DFT results

ωB97X-D3(BJ) run on gaseous MoH2, name: molybdenum dihydride finished: Hirshfeld partial charge on molybdenum = 0.34 e, Hirshfeld atomic charge of each H = -0.17 e, Hirshfeld spin population ρ_spin(Mo) = 3.97, spin population (Hirshfeld) of each hydrogen atom = 0.01